Tl3Ho3PaS8 in R-3m by r2SCAN+rVV10 → net moment without 4f moments 0.00 μB per formula unit
Dy₆CrSi₂S₁₄ in P1, triclinic by r²SCAN → net moment without 4f moments 0.00 μB per formula unit
BaNdCuO₂(BO₃) in P4bm, tetragonal by r2SCAN+U → net moment without 4f moments 0.00 μB per formula unit
K3Ho3NpS8 in R-3m by r2SCAN+rVV10 → net moment without 4f moments 0.00 μB per formula unit
Ho4FeGa12 in Im-3m by r²SCAN → net moment without 4f moments 1.85 μB per formula unit, magnetisation without 4f moments 0.070 T, spin polarisation at Fermi level percent without 4f moments -40
TmNiO3 in P21/c by r2SCAN+U → net moment without 4f moments 1 μB per formula unit, magnetisation without 4f moments 0.23 T
Pr₃CoGe₂ in Pnma, orthorhombic by r²SCAN → net moment without 4f moments 0.07 μB per formula unit, magnetisation without 4f moments 0.005 T, spin polarisation at Fermi level percent without 4f moments -70
HoMnSi in Pnma, orthorhombic by r²SCAN → net moment without 4f moments 0.00 μB per formula unit
anti-Th3P4-type Nd₄Bi₃ by r2SCAN+rVV10 → net moment without 4f moments 2.42 μB per formula unit, magnetisation without 4f moments 0.13 T, spin polarisation at Fermi level percent without 4f moments -18
DyGa in Cmcm, orthorhombic by r²SCAN → net moment without 4f moments 0.24 μB per formula unit, magnetisation without 4f moments 0.059 T, spin polarisation at Fermi level percent without 4f moments 38
HoFe₂Si₂ in I4/mmm, tetragonal by r²SCAN → net moment without 4f moments 5 μB per formula unit, magnetisation without 4f moments 0.76 T, spin polarisation at Fermi level percent without 4f moments 10
NdCrOS₂ in C2/m, monoclinic by r²SCAN → net moment without 4f moments 3 μB per formula unit, magnetisation without 4f moments 0.41 T